Simulation summary

[GGA-PBEsol] monoclinic O9Sc2Y4 (P21/c, monoclinic): D_calc = 4.622 g/cm^3, average nearest-neighbor distance ⟨dNN⟩ = 2.069 Å, a = 7.194 Å, b-axis length = 10.75 Å, c-axis length = 11.39 Å, conventional unit-cell parameter β = 105.9 °
[LDA] (100) tetragonal Pt7Ti surface (I4/mmm, tetragonal), d_slab = 9.7 Å: work function = 5.50 eV
[r2SCAN+rVV10] (001) monoclinic CoNi2Sn4 surface (C2/m, monoclinic), d_slab = 10.0 Å: work function = 4.23 eV
[GGA-PBEsol] (10-10) rhombohedral AlBa2Pt2 surface (R-3m, rhombohedral), d_slab = 3.8 Å: average nearest-neighbor distance ⟨dNN⟩ = 2.672 Å, shortest interatomic distance = 2.432 Å
[WC] trigonal C5MoNb2W2 (P3m1, trigonal): density of electronic states g(E) within roughly 0.4 eV on either side of the Fermi level = 0.435 states/eV per atom
[PET-OMat-S (machine-learned potential)] tetragonal CoIrSi2Sr2 (P-4m2, tetragonal), Fe-for-Ir substitution (FeIr), substitution level 1/4: substitution energy = 1.13 eV
[v2-sregTM] CrRu5Al4 (P4/mmm), (101) surface, 11.6 Å film: work function = 4.07 eV
[r2SCAN+rVV10] Ni3Si4 (R-3m), (10-11) surface, 9.3 Å film: density of electronic states g(E) within roughly 0.2 eV on either side of the Fermi level = 0.411 states/eV per atom
[optB86b-vdW] cubic Cu4RhTa (F-43m, cubic): formation energy per atom = -0.12 eV atom⁻¹
[r2SCAN+rVV10+SOC] rhombohedral I2La2Pb (R-3m, rhombohedral), two-dimensional crystal, 1 monolayer: ionisation energy = 4.24 eV
[GGA-PBEsol] tetragonal Ga2Se2Te (I41md, tetragonal), Sb-for-Te substitution (SbTe), substitution level 1/6: net spin magnetisation per cell = 1 Bohr magnetons, maximum spin magnetic moment on a single atom = 0.341 Bohr magnetons
[SOGGA] (010) monoclinic ordered Cs0.4Li0.6Br surface (C2/m, monoclinic), d_slab = 6.5 Å: calculated bandgap = 3.88 eV
[HSEsol] tetragonal AlTa (I41/amd, tetragonal): density of electronic states g(E) within roughly 0.4 eV on either side of the Fermi level = 0.445 states/eV per atom
[r²SCAN] NbO (Pm-3m), Mg substituting for Nb, 1 in 12: substitution energy = 0.24 eV
[r2SCAN+rVV10] (11-20) trigonal Cl6CrNaTl2 surface (P-3m1, trigonal), d_slab = 13.8 Å: ionisation energy = 6.87 eV
[LDA] (10-10) wurtzite CdO surface (P63mc, hexagonal), d_slab = 12.6 Å: ionisation energy = 6.04 eV
[HSE] tetragonal Ba3O5Si (I4/mcm, tetragonal), Na-for-Ba substitution (NaBa) (10-fold site), substitution level 1/12: net spin magnetisation per cell = 1 Bohr magnetons
[HSE] rhombohedral AlPtSr2 (R3m, rhombohedral), neutral Pt vacancy (VPt), 28-atom cell, μi = μi(pure element) (remark: doubtful: it includes the strain energy of another functional's geometry): formation energy = 3.19 eV
[r2SCAN+SOC] tetragonal NbW7 (P4/mmm, tetragonal), Ti-for-W substitution (TiW) (site 4 of 4), substitution level 1/28: density of electronic states g(E) within roughly 0.4 eV on either side of the Fermi level = 0.374 states/eV per atom
[r²SCAN] cubic Ce4O3S5 (P-43m, cubic): mean atomic volume = 19.8 A^3/atom
[PET-OMat-S+D3(BJ) (machine-learned potential)] CuInTe2 (Pmn21), (100) surface, 4.4 Å film: surface energy σ = 0.43 J/m²
[mBEEF] (100) orthorhombic InPd3 surface (Pmmn, orthorhombic), d_slab = 9.2 Å: work function = 4.83 eV
[optB88-vdW] La2CuIn7 (P4mm): density of electronic states g(E) within roughly 0.4 eV on either side of the Fermi level = 0.441 states/eV per atom
[HISS] TlAu3O6 (C2/m): calculated bandgap = 3.42 eV